Calculated properties

Task: estimate the PBE result for Fe2Pt3Co3 (P-4m2, no. 115).
Answer: net magnetic moment μ 1.50 Bohr magnetons per atom

Q: What does MACE-MPA-0 (machine-learned potential) give for AuCo4In3 (P-6m2, no. 187) (at 2.5 GPa)?
A: The mean atomic volume is 17.0 Å^3/atom.

Task: estimate the PBE+D3(BJ) result for Ag2Pb3 (P-3m1, no. 164).
Answer: mean atomic volume 26.5 Å^3/atom

Q: What does MS2 give for Li13Sn5 (P-3m1, no. 164) (+1.6% uniaxial strain along [1-100])?
A: The DOS within ~0.4 eV of E_F is 0.186 states/eV per atom.